Calculated properties

| Compound | System | Functional | Remark | Result |
|---|---|---|---|---|
| adsorbate-free Al (111) facet | surface Al atom (bonded to 6 Al, and to Cl of the adsorbate; 0.4 Å above the adsorbate-free surface's top heavy atom) beside reacted SiH2Cl2 (split into ClH2Si (on Al) and Cl (on Al)), adsorbed at an areal density of 0.91/nm² | RPBE ΔSCF on r2SCAN+rVV10 geometries | its lab check passed, but had no case like this; other products may be lower | core-level Al 2p3/2 binding energy (from the Fermi level, calibrated to one measured line) 73.06 eV; core-level Al 2p3/2 binding-energy shift (relative to the substrate's own line) 0.42 eV |
| bare NiAl(110) | surface Al atom (bonded to 6 Ni and 4 Al, and to Mo of the adsorbate; 0.1 Å above the adsorbate-free surface's top heavy atom; one of 2 alike) beside reacted Mo(CO)6 (split into C5MoO5 (on Al and Ni) and CO (on Ni)), coverage 1.08 per nm² | r2SCAN ΔSCF on r2SCAN+rVV10 geometries | its lab check passed, but had no case like this; its calibration, in a metal, may not carry over; other products may be lower | core-level Al 2p3/2 binding energy (from the Fermi level, calibrated to one measured line) 72.47 eV |
| bare RuAl(110) surface | surface Al atom (bonded to 6 Ru and 3 Al, and to Cl of the adsorbate; level with the adsorbate-free surface's top heavy atom) beside reacted HCl (split into Cl (on Al and Ru) and H (on Ru)), adsorbed at an areal density of 1.00/nm² | r2SCAN ΔSCF on r2SCAN+rVV10 geometries | its lab check passed, but had no case like this; its calibration, in a metal, may not carry over; other products may be lower | core-level Al 2p3/2 binding energy (from the Fermi level, calibrated to one measured line) 72.29 eV |
| pristine α-Al2O3(0001) | surface Al atom (bonded to 3 O, and to S of the adsorbate; 0.3 Å above the adsorbate-free surface's top heavy atom) beside intact adsorbed MeSH, adsorbed at an areal density of 0.73/nm² | HSE06 ΔSCF on r2SCAN+rVV10 geometries | its lab check passed, but had no case like this; its calibration, in a metal, may not carry over | core-level Al 2p3/2 binding energy (from the vacuum level of the adsorbate-free surface, calibrated to one measured line) 78.36 eV |
| gaseous tris(dimethylamido)aluminium (Al(NMe2)3) | Al atom (bonded to 3 N), isolated gas-phase molecule | RPBE ΔSCF on r2SCAN+rVV10 geometries | its lab check passed, but lacked some of these elements; its calibration, in a metal, may not carry over | core-level Al 2p3/2 binding energy (from the vacuum level, calibrated to one measured line) 78.60 eV |
| (0001) face of beta-Si3N4 bearing 6.0 NH2 and 6.0 NH species per square nanometre | Al atom (bonded to 2 C and Cl, and to N of the surface) of intact adsorbed AlMe2Cl, adsorbed at an areal density of 0.67/nm² | r2SCAN ΔSCF on r2SCAN+rVV10 geometries | its lab check passed, but had no case like this; its calibration, in a metal, may not carry over | core-level Al 2p3/2 binding energy (from the vacuum level of the adsorbate-free surface, calibrated to one measured line) 77.04 eV |
| bare AlN(10-10) surface | surface Al atom (bonded to 3 N, and to C of the adsorbate; 0.1 Å below the adsorbate-free surface's top heavy atom) beside reacted SiMe3Cl (split into C3H9Si (on Al and N) and Cl (on Al)), adsorbed at an areal density of 1.08/nm² | r2SCAN ΔSCF on r2SCAN+rVV10 geometries | its lab check passed, but had no case like this; its calibration, in a metal, may not carry over; other products may be lower | core-level Al 2p3/2 binding energy (from the vacuum level of the adsorbate-free surface, calibrated to one measured line) 78.17 eV |
| bare Si(100) p(2×2) surface with tilted dimers | Al atom (in AlCl2; bonded to 2 Cl, and to Si of the surface) of reacted AlMeCl2 (split into AlCl2 (on Si) and CH3 (on Si)), adsorbed at an areal density of 0.85/nm² | PBEsol ΔSCF on r2SCAN+rVV10 geometries | its lab check passed, but had no case like this; its calibration, in a metal, may not carry over; other products may be lower | core-level Al 2p3/2 binding energy (from the vacuum level of the adsorbate-free surface, calibrated to one measured line) 79.49 eV |
| adsorbate-free Co (0001) facet | Al atom (in C4H10Al; bonded to 2 C, and to 3 Co of the surface) of reacted AlEt3 (split into C4H10Al (on Co) and C2H5 (on Co)), adsorbed at an areal density of 1.19/nm² | r2SCAN ΔSCF on r2SCAN+rVV10 geometries | its lab check passed, but had no case like this; its calibration, in a metal, may not carry over; other products may be lower | core-level Al 2p3/2 binding energy (from the Fermi level, calibrated to one measured line) 72.18 eV |